First-principles data

Si(110), with one H on each top Si atom, surface Si atom (bonded to 2 Si, and to 2 F of the adsorbate; 1.1 Å above the adsorbate-free surface's top heavy atom) beside reacted F2 (split into 2 × F (on Si)), coverage 0.80 per nm² by PBEsol ΔSCF on r2SCAN+rVV10 geometries (remark: other products may be lower) → core-level Si 2p3/2 binding energy (from the vacuum level of the adsorbate-free surface, calibrated to one measured line) 106.26 eV, core-level Si 2p3/2 binding-energy shift (relative to the substrate's own line) 2.23 eV
dehydrated amorphous SiO2 surface exposing strained silicon atoms and bearing 1.4 free OH groups per square nanometer, surface Si atom (bonded to 3 O, and to C of the adsorbate; 1.4 Å below the adsorbate-free surface's top heavy atom) beside reacted HfCp2Me2 (split into C11H13Hf (on O) and CH3 (on Si)), surface coverage 0.69 nm⁻² by r2SCAN ΔSCF on r2SCAN+rVV10 geometries (remark: its lab check passed, but had no case like this; one small patch, and a learned potential made the glass; the surface is metastable, as it has a lower form; other products may be lower) → core-level Si 2p3/2 binding energy (from the vacuum level of the adsorbate-free surface, calibrated to one measured line) 108.42 eV, core-level Si 2p3/2 binding-energy shift (relative to the substrate's own line) -0.39 eV, initial-state part of the Si 2p3/2 shift (relative to the substrate's own line) -0.33 eV, final-state (screening) part of the Si 2p3/2 shift (relative to the substrate's own line) -0.06 eV